compound & space group & case & theory & remark & result \\
\hline
CaCd$_{2}$O$_{3}$ & P$\bar{3}$m1 & - & r2SCAN meta-GGA & - & elongation of the equilibrium shape 1; flatness of the equilibrium shape 1.02; share of the equilibrium shape on its main form of face 100 %; mean surface energy of the equilibrium shape 0.75 J/m²; formation energy of a 5 nm particle -1.832 eV per atom; sphericity of the equilibrium shape 0.81 \\
Gd$_{3}$Ga & Pm$\bar{3}$m & - & r2SCAN meta-GGA & - & density 8.35 g/cm³; energy above competing phases 64 meV/atom; cohesive energy 4.03 eV/atom; states at Fermi level 0.64 per eV per atom \\
Ba3Sb2O6 & P-1 & (001) surface & r2SCAN meta-GGA & - & adsorption energy of O by the try's functional 1.68 eV \\
LaPd2Al10 & Fmmm & interstitial O & MS2 & - & binding energy of one added O atom 3.94 eV; volume that one added O atom takes up 0.5 Å³; change of the cell's net moment with one O atom added 0.00 μB \\
In7GaSb8 & F-43m & - & HSE06 hybrid DFT & without spin-orbit coupling & calculated band gap 0.26 eV \\
CaNbO4 & P-1 & (010) surface & r2SCAN+rVV10 & - & semilocal ionisation energy 4.63 eV; semilocal electron affinity 1.13 eV \\
Ca$_{5}$Pb$_{2}$HgBr$_{16}$ & Cm & - & HSEsol & - & calculated band gap 3.06 eV \\
Zr$_{2}$Rh$_{3}$Pd$_{3}$ & Pmmm & - & r2SCAN meta-GGA & - & density 10.78 g/cm³; energy above competing phases 41 meV/atom; cohesive energy 5.74 eV/atom; states at Fermi level 0.77 per eV per atom \\
Rb$_{4}$ThO$_{4}$ & C2/m & - & r2SCAN meta-GGA & - & volume 23.0 Å³/atom \\
CaSc5Pd6 & P4/mmm & - & r2SCAN meta-GGA & - & formation energy -0.88 eV/atom \\
(110) Y$_{5}$Ir$_{3}$ surface & P4/ncc & - & r2SCAN meta-GGA & - & surface energy 1.28 J/m2 \\
TiV$_{2}$O$_{4}$ & Fd$\bar{3}$m & start: r²SCAN & spin-polarised G0W0@r2SCAN (with PBEsol+U's spin-orbit coupling added) & - & band gap by G0W0 from r2SCAN with spin-orbit coupling 1.38 eV; splitting of the conduction edge between the spins by G0W0 from r2SCAN with spin-orbit coupling 0.00 eV; margin from the conduction edge up to the lowest empty d level by G0W0 from r2SCAN with spin-orbit coupling 0.00 eV \\